[LDA] GeSi4C5 (I-4m2), -1.2% uniaxial strain along [110]: theoretical band-gap energy = 1.2 eV
[PBE] Co4CdCaO8 (F-43m): unit-cell parameter a = 8.456 Å, density = 5.671 g/cm³, mean nearest-neighbor separation = 1.972 Å, min. Cd–1NN distance = 2.144 Å, largest Cd–ligand distance in the first coordination shell = 2.144 Å